Q: What does r²SCAN+U give for V$_2$P$_3$O$_{10}$ in P2$_1$/m, monoclinic?
A: The formation energy from the elements is -2.49 eV atom⁻¹.

Task: estimate the r²SCAN+rVV10 result for wurtzite-derived Zn$_3$WN$_4$.
Answer: formation energy from the elements -0.45 eV atom⁻¹

Q: What does r2SCAN give for AgZn$_2$O(BO$_3$) in P2$_1$/c, monoclinic?
A: The formation energy from the elements is -1.60 eV atom⁻¹.

Task: estimate the r2SCAN result for Li$_4$Ta$_3$NbO$_{12}$ in R3, rhombohedral.
Answer: formation energy from the elements -2.91 eV atom⁻¹

Task: estimate the vdW-DF-cx result for Ag$_2$WS$_4$ in I$\bar{4}$2m, tetragonal.
Answer: formation energy from the elements -0.27 eV atom⁻¹

Task: estimate the r2SCAN result for Pb3SiO8 in Immm.
Answer: formation energy from the elements -1.31 eV atom⁻¹

Task: estimate the PBEsol result for La$_3$SbSe$_2$ in Immm, orthorhombic.
Answer: formation energy from the elements -1.76 eV atom⁻¹

Task: estimate the r2SCAN result for ScTe$_5$ in P$\bar{1}$, triclinic.
Answer: formation energy from the elements -0.53 eV atom⁻¹

Task: estimate the HSE06+D3 result for AuAsS in Pca2$_1$, orthorhombic.
Answer: formation energy from the elements -0.03 eV atom⁻¹

Q: What does r2SCAN give for ZrSiO$_4$ in I4$_1$/amd, tetragonal?
A: The formation energy from the elements is -3.42 eV atom⁻¹.
In the lab, ZrSiO4 (I41/amd) shows a formation enthalpy of -3.5125 eV/atom (zircon).

Task: estimate the r²SCAN+rVV10 result for CuAuIn$_2$Te$_2$Se$_2$ in C2, monoclinic.
Answer: formation energy from the elements -0.34 eV atom⁻¹

Task: estimate the r²SCAN+rVV10 result for P$_2$TeSe$_2$ in C2/m, monoclinic.
Answer: formation energy from the elements 0.05 eV atom⁻¹

Task: estimate the r²SCAN+rVV10 result for CuAu-type LiBi.
Answer: formation energy from the elements -0.41 eV atom⁻¹

Task: estimate the r2SCAN result for Y2Fe3Al in R-3m.
Answer: formation energy from the elements -0.12 eV atom⁻¹

Task: estimate the r2SCAN result for V3Ga2N in P4132.
Answer: formation energy from the elements -0.69 eV atom⁻¹

Task: estimate the r²SCAN+rVV10 result for 1T-PtS2 in P-3m1.
Answer: formation energy from the elements -0.45 eV atom⁻¹
Measurements on it find a formation enthalpy of -108.8 kJ/mol.

Task: estimate the HSE06 result for Mg$_2$GaSbO$_6$ in R3, rhombohedral.
Answer: formation energy from the elements -2.13 eV atom⁻¹

Task: estimate the r²SCAN+U result for Y$_5$Mo$_2$O$_{12}$ in C2, monoclinic.
Answer: formation energy from the elements -3.35 eV atom⁻¹

Q: What does r2SCAN give for SrRh$_2$P$_2$ in I4/mmm, tetragonal?
A: The formation energy from the elements is -1.05 eV atom⁻¹.

Task: estimate the r2SCAN result for MnAu4 in I4/m.
Answer: formation energy from the elements -0.20 eV atom⁻¹

Q: What does r²SCAN+rVV10 give for X2-Sc$_2$SiO$_5$?
A: The formation energy from the elements is -3.61 eV atom⁻¹.

Task: estimate the r2SCAN result for ZrCo$_4$Al in F$\bar{4}$3m, cubic (spin-paired calculation).
Answer: formation energy from the elements -0.14 eV atom⁻¹

Task: estimate the r2SCAN result for Sc$_3$Ni$_3$Zn in Cmcm, orthorhombic.
Answer: formation energy from the elements -0.46 eV atom⁻¹

Task: estimate the r2SCAN result for Sc4TiN5 in I4/mmm.
Answer: formation energy from the elements -2.12 eV atom⁻¹